Simulation summary

Ir₃Co (Pm3̄m, No. 221), in the Ir₃Rh lattice by HSE12s (remark: without LO-TO splitting) -> highest Γ-point phonon frequency 230 cm^-1
LaMn2Al2C (P4/mmm) by PBEsol+SOC (remark: doubtful: the result may owe much to the strain of another method's geometry) -> total magnetic moment per atom 0.32 μ_B/atom